Relaxed structures from a DFT study of In on Hf's site near the interface of amorphous HfO2 on amorphous In2O3

They can include metastable forms and reference structures, such as a clean host or a free molecule. Learned potentials proposed many of the starting structures, and made any amorphous part.

A periodic cell (Hf39In53O158, charge +1), relaxed in HSE06:
250
Lattice="11 0 0 0 11 0 0 0 26.2338" pbc="T T T"
O 10.864 9.501 0.031
Hf 5.547 5.519 0.34
O 9.506 7.177 0.313
Hf 7.703 8.116 0.26
O 5.776 9.455 0.306
O 10.959 4.537 0.418
O 3.835 6.446 0.529
In 9.809 0.227 0.638
O 1.042 0.861 0.555
In 1.755 5.671 0.637
O 7.729 0.838 0.735
O 2.705 3.669 0.986
O 2.722 9.741 1.099
In 4.179 8.314 1.334
In 5.734 0.345 1.411
In 0.755 2.881 1.374
O 3.799 1.298 1.614
O 6.506 7.114 1.625
O 8.636 9.339 1.714
O 9.898 1.96 1.902
In 10.722 8.353 1.913
In 7.948 2.865 2.027
O 5.592 4.613 2.107
O 1.51 7.287 2.065
In 2.117 0.191 2.45
O 6.139 2.026 2.634
In 4.227 3.09 2.697
O 1.037 4.811 2.872
O 8.312 4.725 2.966
O 0.22 10.2 3.074
O 1.363 1.992 3.265
O 4.193 7.622 3.323
O 5.664 10.248 3.293
In 6.603 5.912 3.419
In 7.485 9.237 3.389
In 10.172 5.351 3.585
O 10.076 7.457 3.749
In 2.37 6.503 3.769
In 10.308 1.489 3.926
O 8.277 2.048 4.118
O 3.527 4.539 4.155
O 7.216 7.568 4.463
O 2.7 10.622 4.499
In 6.379 1.007 4.589
In 1.616 3.652 4.613
O 4.408 2.047 4.66
O 10.478 3.471 4.771
In 4.226 9.102 4.804
In 0.82 9.641 5.024
O 7.892 10.462 5.01
O 2.246 8.096 5.273
O 6.448 5.018 5.399
In 8.33 3.598 5.548
O 1.329 5.628 5.542
O 9.238 5.516 5.639
In 8.998 7.545 5.63
O 10.726 0.51 5.682
In 4.82 3.754 5.816
In 3.263 0.92 6.124
O 5.124 10.725 6.184
O 6.736 2.393 6.258
O 1.898 2.592 6.377
O 10.393 8.937 6.452
O 4.663 7.947 6.551
In 9.025 10.58 6.687
In 10.799 4.993 6.942
In 2.662 6.755 6.946
In 6.049 6.391 7.089
O 7.612 7.966 7.148
O 4.207 5.248 7.208
O 9.694 3.178 7.426
In 0.389 1.667 7.463
O 4.258 2.374 7.49
O 1.963 10.947 7.574
In 5.78 9.403 7.753
In 6.072 1.455 7.974
O 1.57 5.021 8.111
O 7.492 10.821 8.227
O 10.248 0.157 8.331
O 10.079 6.477 8.255
In 2.993 3.648 8.532
O 1.716 7.688 8.517
In 0.44 9.282 8.505
O 7.274 5.296 8.597
In 8.288 7.243 9.041
O 5.921 7.779 9.02
O 4.803 0.005 9.082
O 1.507 2.216 9.316
In 8.741 3.605 9.323
O 6.814 2.57 9.522
In 2.657 0.407 9.556
In 0.689 6.087 9.648
O 9.609 8.928 9.632
In 8.919 10.983 9.95
O 4.073 4.238 10.149
O 10.442 4.441 10.075
In 6.063 4.497 10.154
O 1.394 9.976 10.329
O 9.432 1.91 10.624
In 5.407 0.638 11.019
In 5.423 7.875 10.995
In 0.38 2.893 11.095
O 7.868 7.392 11.117
O 3.493 1.217 11.314
O 7.822 4.351 11.345
O 3.417 7.321 11.268
O 0.408 7.134 11.388
O 1.65 4.675 11.571
O 5.678 5.934 11.706
In 9.661 8.289 11.744
O 5.896 9.726 11.654
In 1.913 8.619 11.801
O 8.949 10.287 11.949
In 3.616 5.317 11.982
O 6.893 1.159 12.232
In 8.301 2.665 12.429
In 7.608 5.974 12.695
O 0.911 1.577 12.755
O 10.216 3.692 12.914
In 0.166 5.521 12.878
In 2.955 2.24 13.087
O 4.46 3.614 13.091
O 0.191 9.03 13.201
In 7.182 10.315 13.236
O 9.451 6.839 13.362
O 3.094 9.223 13.379
In 10.322 10.877 13.477
O 9.23 1.553 14.001
O 3.861 5.945 14.12
O 6.133 8.592 14.063
O 7.151 3.338 14.194
O 1.611 3.852 14.229
O 6.666 5.907 14.531
O 3.667 0.995 14.593
Hf 0.099 2.616 14.581
O 8.91 9.474 14.58
O 0.734 6.37 14.711
In 4.165 7.996 14.651
Hf 5.377 4.226 14.798
In 2.233 10.446 14.775
O 6.884 0.323 15.113
Hf 10.427 7.965 15.1
O 0.497 0.532 15.154
Hf 2.371 5.398 15.52
O 6.526 8.506 15.453
Hf 7.926 2.134 15.645
O 9.65 3.534 15.69
O 1.163 8.841 15.679
O 3.58 3.794 15.949
O 3.787 9.738 16.133
Hf 4.896 0.595 16.214
O 9.135 6.38 16.193
O 5.878 2.541 16.289
Hf 7.141 6.712 16.394
O 3.268 7.098 16.354
Hf 8.071 9.972 16.464
O 9.165 0.716 16.6
O 0.905 2.457 16.599
O 5.69 5.281 16.688
O 9.841 8.927 16.907
Hf 9.361 4.658 17.308
Hf 0.088 0.826 17.422
O 1.737 5.001 17.391
Hf 2.284 8.547 17.354
O 8.012 3.159 17.51
O 6.286 10.776 17.468
O 3.58 1.094 17.625
O 7.316 8.341 17.574
Hf 2.576 3.079 17.672
Hf 6.225 3.934 18.015
O 1.296 10.313 17.996
O 0.749 7.421 18.11
O 7.628 5.573 18.233
O 4.406 3.351 18.582
O 10.604 4.427 18.791
O 8.537 10.174 18.809
Hf 10.148 8.589 18.949
O 10.045 1.546 19.04
O 1.476 1.649 18.965
Hf 6.553 9.649 19.094
O 3.165 9.026 19.184
Hf 1.236 5.782 19.344
Hf 2.895 0.12 19.417
O 5.802 7.859 19.506
O 2.133 3.857 19.645
O 3.155 6.236 19.615
O 8.99 7.269 19.838
O 4.953 10.716 19.901
Hf 0.22 2.912 20.145
O 6.121 4.451 20.081
Hf 7.118 6.393 20.226
Hf 8.942 0.524 20.43
O 10.525 9.956 20.367
Hf 4.096 3.639 20.543
O 7.213 1.77 20.607
O 0.42 7.482 20.575
Hf 4.003 7.653 20.552
O 3.646 1.667 20.81
O 7.194 10.22 21.039
O 0.284 4.912 21.163
O 9.593 2.429 21.345
O 8.432 5.122 21.267
O 1.95 10.707 21.25
Hf 5.633 0.744 21.529
O 5.447 6.597 21.538
Hf 7.442 3.471 21.832
Hf 9.882 6.527 21.848
Hf 0.851 9.084 21.808
O 1.094 2.454 21.997
O 3.193 4.683 21.985
O 7.795 7.541 22.014
O 5.377 2.825 22.134
O 2.747 8.047 22.077
O 9.284 0.103 22.397
O 9.991 8.497 22.668
O 4.267 10.913 22.742
Hf 2.502 1.069 22.82
Hf 8.022 9.533 22.901
Hf 1.317 4.44 22.997
O 0.669 6.466 23.137
O 6.454 4.764 23.198
Hf 10.236 1.75 23.28
Hf 6.448 6.787 23.391
O 6.777 0.285 23.528
O 8.214 2.745 23.506
Hf 4.427 4.39 23.631
O 6.128 8.819 23.624
O 0.834 0.556 23.809
O 3.019 2.805 23.827
O 9.263 6.23 23.921
O 1.123 9 23.88
O 10.766 3.619 23.991
O 4.542 6.423 24.007
Hf 2.587 7.282 24.054
O 2.487 5.202 24.479
Hf 5.014 10.29 24.552
Hf 10.439 7.847 24.723
O 8.544 8.974 24.813
O 3.155 0.448 24.87
O 9.376 1.097 25.023
O 3.482 8.914 24.953
Hf 7.446 1.732 25.099
In 9.414 4.665 25.298
O 6.878 6.554 25.414
O 4.99 3.888 25.522
Hf 1.744 10.16 25.538
O 5.497 1.106 25.598
O 1.211 7.256 25.607
In 3.58 2.251 25.888
O 7.876 3.538 26.175

A periodic cell (Hf39In53O158, net moment 1 μB), relaxed in HSE06:
250
Lattice="11 0 0 0 11 0 0 0 26.2338" pbc="T T T"
O 10.878 9.508 0.044
Hf 7.704 8.15 0.25
Hf 5.495 5.572 0.318
O 9.504 7.185 0.305
O 5.804 9.495 0.272
O 10.972 4.548 0.416
O 3.801 6.519 0.54
In 9.825 0.243 0.626
O 1.057 0.859 0.568
O 7.74 0.853 0.728
In 1.742 5.705 0.684
O 2.705 3.695 0.992
O 2.764 9.725 1.125
In 5.734 0.383 1.387
In 0.761 2.898 1.406
In 4.276 8.344 1.426
O 3.786 1.312 1.602
O 6.435 7.207 1.631
O 8.645 9.342 1.708
O 9.906 1.965 1.899
In 10.702 8.364 1.942
In 7.956 2.882 2.024
O 5.545 4.671 2.087
O 1.475 7.286 2.122
In 2.122 0.182 2.467
O 6.122 2.07 2.606
In 4.202 3.115 2.686
O 1.019 4.789 2.881
O 8.289 4.763 2.931
O 0.213 10.197 3.099
O 5.646 10.242 3.219
O 1.36 1.978 3.282
In 6.569 5.93 3.417
O 4.187 7.612 3.396
In 7.466 9.234 3.368
In 10.156 5.334 3.603
In 2.347 6.497 3.82
O 10.041 7.435 3.751
In 10.286 1.454 3.925
O 8.256 2.055 4.087
O 3.488 4.545 4.164
In 6.346 0.999 4.541
O 7.196 7.578 4.458
O 2.678 10.592 4.5
O 4.364 2.051 4.624
In 1.581 3.634 4.647
O 10.444 3.441 4.74
In 4.21 9.087 4.88
O 7.902 10.488 4.939
In 0.807 9.631 5.071
O 2.231 8.076 5.329
O 6.427 5.025 5.386
In 8.324 3.576 5.555
O 1.285 5.601 5.571
In 8.972 7.508 5.628
O 10.698 0.485 5.69
O 9.243 5.48 5.669
In 4.801 3.757 5.793
In 3.218 0.911 6.105
O 5.101 10.724 6.123
O 6.693 2.408 6.199
O 1.821 2.554 6.408
O 10.358 8.896 6.455
O 4.651 7.945 6.63
In 9.001 10.547 6.662
In 10.774 4.944 7.018
In 2.627 6.729 7.004
In 6.03 6.347 7.132
O 4.191 5.231 7.21
O 7.611 7.854 7.167
O 4.222 2.37 7.428
O 9.649 3.107 7.415
In 0.348 1.568 7.528
O 1.902 10.898 7.544
In 6.005 1.356 7.818
In 5.757 9.332 7.863
O 7.418 10.762 8.047
O 1.58 5 8.133
O 10.096 6.427 8.326
O 10.146 0.081 8.385
In 2.962 3.583 8.536
O 7.288 5.127 8.581
O 1.678 7.661 8.568
In 0.363 9.233 8.579
O 4.725 10.937 8.924
In 8.286 7.144 9.066
O 5.958 7.638 9.078
O 1.532 2.123 9.348
In 8.715 3.462 9.341
In 2.683 0.29 9.531
O 6.63 2.36 9.545
In 0.71 6.017 9.731
O 9.57 8.844 9.69
O 10.478 4.295 9.963
In 8.661 10.78 10.005
In 6.038 4.441 10.138
O 4.05 4.148 10.16
O 1.397 9.928 10.368
O 9.317 1.78 10.615
In 5.641 0.779 10.768
O 6.698 9.98 10.766
In 0.391 2.858 11.106
O 7.945 7.265 11.143
In 5.677 7.956 11.12
O 3.673 1.007 11.242
O 7.82 4.212 11.289
O 3.577 7.4 11.292
O 0.448 7.136 11.441
O 1.657 4.749 11.515
O 5.731 5.856 11.671
In 9.687 8.248 11.815
In 1.982 8.585 11.835
In 3.654 5.362 11.944
O 9.017 10.256 12.08
O 6.724 1.185 12.445
In 8.3 2.555 12.427
In 7.659 5.842 12.68
O 1.099 1.697 12.76
In 3.167 2.058 12.931
O 10.225 3.663 12.859
In 0.234 5.5 12.971
O 4.452 3.602 13.066
O 5.926 8.626 13.11
In 7.14 10.275 13.175
O 0.201 8.988 13.301
O 9.48 6.752 13.394
O 3.1 9.166 13.464
In 10.265 10.786 13.659
O 9.284 1.562 14.024
O 3.936 5.927 14.104
O 7.2 3.398 14.194
O 1.491 4.08 14.28
Hf 0.17 2.65 14.547
O 6.661 5.942 14.492
In 4.476 7.986 14.522
O 3.724 0.972 14.59
O 8.87 9.398 14.661
Hf 5.365 4.235 14.766
O 0.795 6.486 14.769
In 2.271 10.424 14.803
O 6.926 0.319 15.133
O 0.556 0.567 15.149
Hf 10.45 7.961 15.162
Hf 2.433 5.502 15.525
Hf 7.953 2.16 15.63
O 6.372 8.474 15.59
O 9.689 3.546 15.684
O 1.129 8.929 15.783
O 3.58 3.82 15.919
Hf 4.913 0.626 16.239
O 9.146 6.394 16.193
O 5.901 2.578 16.276
Hf 7.135 6.712 16.333
O 3.358 7.216 16.269
O 3.769 9.862 16.263
Hf 8.075 10.018 16.494
O 9.206 0.727 16.603
O 0.948 2.489 16.587
O 5.701 5.294 16.658
O 9.82 8.924 16.977
Hf 9.385 4.677 17.289
Hf 2.373 8.599 17.335
Hf 0.133 0.862 17.426
O 1.816 5.076 17.41
O 8.037 3.181 17.501
O 7.236 8.38 17.536
O 6.316 10.847 17.506
O 3.614 1.183 17.66
Hf 2.601 3.133 17.655
Hf 6.25 3.966 18.001
O 0.808 7.463 18.138
O 1.317 10.352 18.06
O 7.631 5.608 18.219
O 4.422 3.441 18.574
O 10.641 4.463 18.771
O 8.524 10.178 18.831
O 10.063 1.571 19.036
O 1.487 1.699 18.965
Hf 10.218 8.621 18.974
Hf 6.534 9.709 19.128
O 3.205 9.053 19.213
Hf 1.272 5.824 19.342
Hf 2.904 0.164 19.415
O 5.834 7.902 19.545
O 2.15 3.893 19.652
O 3.197 6.255 19.651
O 9.019 7.298 19.82
O 4.961 10.777 19.916
Hf 0.236 2.953 20.139
O 6.157 4.478 20.083
Hf 7.146 6.419 20.218
Hf 8.956 0.552 20.426
O 10.536 10.002 20.399
Hf 4.105 3.689 20.536
O 7.225 1.801 20.605
O 0.448 7.53 20.605
Hf 4.026 7.684 20.584
O 3.655 1.72 20.817
O 7.19 10.259 21.057
O 0.299 4.956 21.162
O 9.604 2.468 21.336
O 8.454 5.161 21.273
O 1.974 10.74 21.254
Hf 5.642 0.796 21.547
O 5.474 6.611 21.56
Hf 7.464 3.502 21.823
Hf 0.873 9.13 21.838
Hf 9.901 6.568 21.853
O 1.102 2.493 21.997
O 3.207 4.715 21.995
O 7.82 7.58 22.006
O 5.394 2.866 22.138
O 2.766 8.065 22.109
O 9.28 0.144 22.397
O 10.008 8.538 22.687
O 4.276 10.948 22.746
Hf 2.508 1.099 22.823
Hf 8.033 9.567 22.902
Hf 1.324 4.474 23
O 6.485 4.78 23.213
O 0.659 6.489 23.167
Hf 10.245 1.785 23.273
Hf 6.498 6.799 23.399
O 6.785 0.307 23.532
O 8.222 2.756 23.494
Hf 4.448 4.412 23.628
O 6.146 8.833 23.624
O 0.833 0.574 23.781
O 3.034 2.828 23.832
O 9.24 6.268 23.917
O 1.143 9.018 23.906
O 10.766 3.657 23.986
O 4.587 6.434 24.055
Hf 2.612 7.3 24.085
O 2.507 5.227 24.472
Hf 5.029 10.309 24.552
Hf 10.452 7.871 24.734
O 8.554 9.008 24.82
O 3.152 0.462 24.878
O 3.504 8.939 24.947
O 9.393 1.12 25.017
Hf 7.462 1.757 25.098
In 9.421 4.708 25.31
O 6.895 6.565 25.438
O 4.983 3.917 25.528
O 5.501 1.145 25.584
O 1.223 7.277 25.627
Hf 1.779 10.153 25.576
In 3.576 2.273 25.887
O 7.901 3.546 26.167

A periodic cell (Hf39In53O158, charge -1), relaxed in HSE06:
250
Lattice="11 0 0 0 11 0 0 0 26.2338" pbc="T T T"
O 10.897 9.525 0.058
Hf 7.72 8.182 0.247
Hf 5.456 5.625 0.28
O 9.513 7.209 0.312
O 5.821 9.534 0.26
O 10.982 4.563 0.382
In 9.835 0.263 0.623
O 1.067 0.882 0.573
O 3.779 6.582 0.579
O 7.747 0.874 0.726
In 1.726 5.738 0.741
O 2.709 3.725 0.995
O 2.784 9.744 1.131
In 5.741 0.426 1.375
In 0.758 2.926 1.407
In 4.325 8.398 1.478
O 3.793 1.346 1.594
O 6.425 7.281 1.642
O 8.67 9.375 1.701
O 9.908 1.985 1.897
In 7.965 2.926 2.013
In 10.712 8.404 1.968
O 5.55 4.734 2.058
O 1.474 7.313 2.182
In 2.137 0.208 2.467
O 6.124 2.123 2.589
In 4.2 3.19 2.649
O 0.991 4.782 2.84
O 8.293 4.807 2.927
O 0.249 10.206 3.13
O 5.67 10.273 3.184
O 1.357 1.997 3.288
In 6.579 5.992 3.399
In 7.488 9.269 3.361
O 4.227 7.699 3.456
In 10.165 5.362 3.613
O 10.017 7.451 3.747
In 10.285 1.486 3.927
In 2.402 6.575 3.862
O 8.263 2.111 4.072
O 3.469 4.664 4.134
In 6.346 1.067 4.509
O 7.212 7.629 4.482
O 2.717 10.62 4.49
O 4.301 2.196 4.563
In 1.596 3.678 4.622
O 10.455 3.476 4.748
O 7.966 10.555 4.874
In 4.303 9.182 4.955
In 0.879 9.681 5.116
O 6.42 5.114 5.361
O 2.307 8.113 5.407
In 8.319 3.617 5.55
O 1.251 5.641 5.557
In 8.994 7.527 5.639
O 10.72 0.509 5.681
O 9.242 5.498 5.694
In 4.796 3.849 5.769
O 5.14 10.965 6.003
In 3.224 1.003 6.055
O 6.663 2.511 6.154
O 1.798 2.608 6.406
O 10.402 8.9 6.447
In 9.035 10.557 6.616
O 4.82 8.174 6.714
In 10.782 4.897 7.016
In 2.579 6.722 7.029
O 4.195 5.354 7.147
In 6.035 6.438 7.076
O 7.69 7.859 7.238
O 4.23 2.462 7.387
O 9.662 3.059 7.398
In 0.358 1.547 7.524
O 1.923 10.929 7.474
In 5.979 1.353 7.715
O 7.464 10.841 7.938
O 1.594 4.985 8.13
In 5.943 9.307 8.157
O 10.158 6.406 8.326
O 10.181 0.022 8.384
In 2.933 3.539 8.55
O 7.353 5.024 8.562
O 1.696 7.643 8.619
In 0.325 9.157 8.595
O 4.684 10.959 8.824
In 8.323 7.001 9.087
O 5.967 7.396 9.079
In 8.707 3.377 9.324
O 1.531 2.082 9.356
In 2.669 0.237 9.489
O 6.613 2.291 9.505
O 9.566 8.775 9.713
In 0.728 5.962 9.762
O 10.476 4.232 9.926
In 8.677 10.723 9.977
O 4.051 4.107 10.145
In 6.045 4.391 10.093
O 6.673 9.836 10.284
O 1.398 9.885 10.362
O 9.318 1.705 10.615
In 5.661 0.651 10.68
In 0.377 2.828 11.119
In 5.675 7.799 11.085
O 3.7 0.895 11.216
O 7.949 7.147 11.15
O 7.809 4.113 11.278
O 3.558 7.309 11.276
O 1.638 4.709 11.506
O 0.443 7.099 11.461
O 5.733 5.742 11.694
In 9.657 8.186 11.831
In 1.993 8.536 11.829
In 3.646 5.283 11.952
O 8.911 10.167 12.084
O 6.737 0.981 12.368
In 8.247 2.447 12.408
In 7.679 5.716 12.704
O 1.122 1.684 12.76
O 10.206 3.624 12.846
In 3.208 1.953 12.898
O 5.832 8.701 12.91
In 0.224 5.466 13
O 4.418 3.55 13.087
O 0.157 8.964 13.308
O 9.47 6.7 13.406
In 7.128 10.18 13.367
O 3.071 9.094 13.49
In 10.218 10.751 13.644
O 9.261 1.529 14.017
O 7.159 3.321 14.144
O 3.946 5.902 14.103
O 1.45 4.086 14.299
Hf 0.157 2.628 14.543
O 6.684 5.88 14.505
In 4.551 7.956 14.476
O 3.731 0.913 14.593
O 8.816 9.38 14.686
Hf 5.355 4.228 14.773
O 0.776 6.481 14.791
In 2.256 10.385 14.812
O 0.528 0.534 15.129
O 6.888 0.327 15.18
Hf 10.441 7.954 15.188
Hf 2.431 5.511 15.536
Hf 7.941 2.164 15.645
O 6.285 8.459 15.552
O 9.667 3.559 15.666
O 1.132 8.896 15.785
O 3.56 3.815 15.922
O 9.119 6.468 16.215
Hf 4.894 0.599 16.269
O 5.892 2.589 16.29
O 3.342 7.212 16.272
O 3.711 9.891 16.335
Hf 7.062 6.83 16.36
Hf 8.041 9.987 16.55
O 9.165 0.734 16.604
O 0.929 2.454 16.578
O 5.672 5.333 16.665
O 9.886 9.05 16.972
Hf 9.356 4.72 17.267
Hf 2.365 8.583 17.345
Hf 0.102 0.831 17.422
O 1.794 5.071 17.41
O 8.021 3.213 17.488
O 6.28 10.776 17.532
O 3.626 1.21 17.69
Hf 2.578 3.127 17.654
O 7.464 8.348 17.723
Hf 6.229 3.999 17.991
O 0.754 7.462 18.139
O 1.334 10.36 18.052
O 7.615 5.611 18.244
O 4.395 3.486 18.568
O 10.609 4.472 18.757
O 8.532 10.256 18.854
O 10.053 1.579 19.034
O 1.471 1.693 18.964
Hf 10.16 8.621 18.962
Hf 6.568 9.658 19.148
O 3.159 9.03 19.248
Hf 1.241 5.83 19.341
Hf 2.893 0.149 19.406
O 5.791 7.869 19.538
O 2.124 3.891 19.653
O 3.171 6.243 19.656
O 9.051 7.254 19.878
O 4.949 10.737 19.921
Hf 0.224 2.958 20.125
O 6.139 4.482 20.09
Hf 7.142 6.416 20.206
Hf 8.95 0.574 20.433
O 10.533 9.985 20.388
Hf 4.089 3.695 20.529
O 7.215 1.804 20.61
O 0.464 7.526 20.62
Hf 4.006 7.666 20.594
O 3.66 1.718 20.8
O 7.186 10.26 21.072
O 0.284 4.964 21.162
O 9.6 2.48 21.335
O 8.425 5.167 21.303
O 1.969 10.745 21.262
Hf 5.623 0.789 21.519
O 5.472 6.611 21.59
Hf 7.442 3.505 21.83
Hf 0.871 9.126 21.832
Hf 9.891 6.576 21.85
O 1.099 2.498 21.993
O 3.203 4.728 21.992
O 7.813 7.608 22.004
O 5.379 2.873 22.137
O 2.767 8.054 22.137
O 9.293 0.149 22.399
O 10.012 8.544 22.691
Hf 2.506 1.105 22.822
O 4.28 10.961 22.75
Hf 8.036 9.577 22.908
Hf 1.319 4.488 22.997
O 6.483 4.774 23.24
O 0.635 6.488 23.197
Hf 10.251 1.793 23.267
Hf 6.526 6.796 23.405
O 6.798 0.304 23.547
O 8.224 2.757 23.489
Hf 4.443 4.421 23.626
O 6.159 8.83 23.649
O 0.839 0.587 23.789
O 3.028 2.839 23.831
O 9.201 6.291 23.92
O 1.145 9.022 23.915
O 10.759 3.67 23.974
O 4.617 6.433 24.123
Hf 2.622 7.31 24.111
O 2.516 5.24 24.457
Hf 5.042 10.322 24.555
Hf 10.46 7.879 24.739
O 8.578 9.035 24.828
O 3.158 0.474 24.879
O 3.513 8.956 24.945
O 9.404 1.132 25.015
Hf 7.469 1.762 25.092
In 9.418 4.722 25.295
O 4.964 3.941 25.537
O 6.911 6.587 25.459
O 5.503 1.176 25.573
O 1.231 7.29 25.65
Hf 1.794 10.161 25.582
In 3.568 2.289 25.884
O 7.913 3.554 26.157
